| Crystal | Symmetry | System | Functional | Result |
|---|---|---|---|---|
| cubic strontium titanate | #221 | Cu substituting for Ti (Cu_Ti), on 1 of 7 sublattice sites | r2SCAN | a 3.911 angstrom; average distance from the dopant site to its 6 nearest neighbors 1.977 angstrom; relative change in volume per atom -0.194 % |
| tetragonal CuGa3Ir4La2 | #115 | - | r2SCAN | a 4.243 angstrom; unit-cell parameter c 10.33 angstrom |